* gaseous AlF3(PMe3), name: trifluoro(trimethylphosphine)aluminium: ωB97M-V without VV10//ωB97X-D3(BJ) (remark: not checked against measurements) α_iso (static, electronic) 12.5 Å³
* gaseous AlMeBr2, name: dibromo(methyl)aluminium: ωB97M-V without VV10//ωB97X-D3(BJ) (remark: not checked against measurements) α_iso (static, electronic) 12.0 Å³
* gaseous SbH2(OiPr), name: dihydrido(isopropoxo)antimony: ωB97M-V without VV10//ωB97X-D3(BJ) (remark: not checked against measurements) α_iso (static, electronic) 12.7 Å³
* gaseous Al(acac)2, name: bis(acetylacetonato)aluminium: ωB97M-V without VV10//ωB97X-D3(BJ) (remark: not checked against measurements) α_iso (static, electronic) 25.0 Å³
* gaseous VEtCl3, name: trichloro(ethyl)vanadium: ωB97M-V without VV10//ωB97X-D3(BJ) (remark: not checked against measurements) α_iso (static, electronic) 16.0 Å³
* gaseous GaH2(NHMe), name: dihydrido(methylamido)gallium: ωB97M-V without VV10//ωB97X-D3(BJ) (remark: not checked against measurements) α_iso (static, electronic) 8.01 Å³
* gaseous GeF(NH2)3, name: triaminofluorogermane: ωB97M-V without VV10//ωB97X-D3(BJ) (remark: not checked against measurements) α_iso (static, electronic) 8.26 Å³
* gaseous SiCl4(NHMe2), name: tetrachloro(dimethylamine)silicon: ωB97M-V without VV10//ωB97X-D3(BJ) (remark: not checked against measurements) α_iso (static, electronic) 16.9 Å³
* gaseous Mo(CO)4(NH3), name: amminetetracarbonylmolybdenum: ωB97M-V without VV10//ωB97X-D3(BJ) (remark: not checked against measurements) α_iso (static, electronic) 17.9 Å³
* gaseous GeEt3Cl, name: chlorotriethylgermane: ωB97M-V without VV10//ωB97X-D3(BJ) (remark: not checked against measurements) α_iso (static, electronic) 17.7 Å³
* gaseous InCl(OiPr), name: chloro(isopropoxo)indium: ωB97M-V without VV10//ωB97X-D3(BJ) (remark: not checked against measurements) α_iso (static, electronic) 15.1 Å³
* gaseous WF3, name: tungsten trifluoride: ωB97M-V without VV10//ωB97X-D3(BJ) (remark: not checked against measurements; a ground state's spin is unsure) α_iso (static, electronic) 5.88 Å³
* gaseous InCl3(AsH3), name: (arsine)trichloroindium: ωB97M-V without VV10//ωB97X-D3(BJ) (remark: not checked against measurements) α_iso (static, electronic) 16.6 Å³
* gaseous SOCl, name: chlorooxosulfur: ωB97M-V without VV10//ωB97X-D3(BJ) (remark: not checked against measurements) α_iso (static, electronic) 5.97 Å³
* gaseous RuCpH(CO), name: carbonyl(cyclopentadienyl)hydridoruthenium: ωB97M-V without VV10//ωB97X-D3(BJ) (remark: not checked against measurements) α_iso (static, electronic) 15.3 Å³
* gaseous PdOBr, name: bromooxopalladium: ωB97M-V without VV10//ωB97X-D3(BJ) (remark: not checked against measurements) α_iso (static, electronic) 9.86 Å³
* gaseous RuI(CO)2, name: dicarbonyliodoruthenium: ωB97M-V without VV10//ωB97X-D3(BJ) (remark: not checked against measurements) α_iso (static, electronic) 15.8 Å³
* gaseous Sn(OH), name: hydroxotin: ωB97M-V without VV10//ωB97X-D3(BJ) (remark: not checked against measurements) α_iso (static, electronic) 8.10 Å³
* gaseous NBr2, name: nitrogen dibromide: ωB97M-V without VV10//ωB97X-D3(BJ) (remark: not checked against measurements) α_iso (static, electronic) 8.33 Å³
* gaseous O2, name: oxygen: ωB97M-V without VV10//ωB97X-D3(BJ) (remark: not checked against measurements) α_iso (static, electronic) 1.56 Å³
* gaseous Si(NMe2)3(NEtMe), name: tris(dimethylamino)(ethylmethylamino)silane: ωB97M-V without VV10//ωB97X-D3(BJ) (remark: not checked against measurements) α_iso (static, electronic) 25.2 Å³
* gaseous SnF3(NH2), name: amidotrifluorotin: ωB97M-V without VV10//ωB97X-D3(BJ) (remark: not checked against measurements) α_iso (static, electronic) 6.39 Å³
* gaseous ZnMe(OCH2CF3), name: methyl(2,2,2-trifluoroethoxo)zinc: ωB97M-V without VV10//ωB97X-D3(BJ) (remark: not checked against measurements) α_iso (static, electronic) 10.1 Å³
* gaseous ScCl3(AsH3), name: (arsine)trichloroscandium: ωB97M-V without VV10//ωB97X-D3(BJ) (remark: not checked against measurements) α_iso (static, electronic) 16.1 Å³